Computed values

- Cr1 Mo1 N2 (P-1, no. 2): r2SCAN ρ 7.71 g/cc, ΔE vs. competing phases 53 meV per atom, cohesion energy 5.32 eV/atom
- B2 Lu1 Ru3 (P6/mmm, no. 191): r2SCAN compression modulus 244 GPa
- iron(III) titanate (Cmcm, no. 63): r2SCAN+U energy of the lowest non-altermagnetic order relative to the lowest altermagnetic order -89.9 meV per magnetic atom
- Bi1 O6 Ti2 (C2/c, no. 15): r2SCAN+rVV10 ρ 6.34 g/cc, ΔE vs. competing phases 42 meV per atom, cohesion energy 5.89 eV/atom
- Al1 Mg1 N3 Sr2 (P4_1, no. 76): r2SCAN formation energy -1.06 eV/atom
- In1 Sb1 Se3 (P2_1/m, no. 11): r2SCAN+rVV10 formation energy -0.48 eV/atom
- Cr1 Li2 O10 Si4 (P-1, no. 2): r2SCAN+U+rVV10 max. atomic moment 2.98 μ_B, μ0M 0.00 T, FM stabilisation energy against the most favourable competing order -1 meV per magnetic atom
- LiGeBO3 (Cc): HSE06 computed E_gap 3.69 eV
- Fe1 Ga2 Ir4 Mn2 Zr1 (P4/mmm, no. 123): r2SCAN ρ 13.44 g/cc, ΔE vs. competing phases 126 meV per atom, cohesion energy 5.55 eV/atom, DOS at EF 0.36 per eV per atom
- Co6 Pt1 Rh1 (Fm-3m, no. 225): r2SCAN total magnetic moment per atom 1.66 μB per atom
- Ag3 B3 Hf2 (Cmcm, no. 63): r2SCAN formation energy -0.60 eV/atom
- Sc4PtGa3 (Amm2), (001) surface: r2SCAN surface formation energy 1.09 J m⁻²
- Ag1 Au2 P5 Ti1 (C2/m, no. 12): r2SCAN+rVV10 total magnetic moment per atom 0.00 μB per atom
- Cl16 Mn9 Te2 (Pnnm, no. 58): r2SCAN+rVV10 compression modulus 45 GPa
- Ga2 Si1 Ta2 Zr3 (Cmcm, no. 63), (001) facet: r2SCAN work function φ 3.63 eV
- Mg3 N1 Te2 (P-3m1, no. 164): r2SCAN+rVV10 formation energy -0.65 eV/atom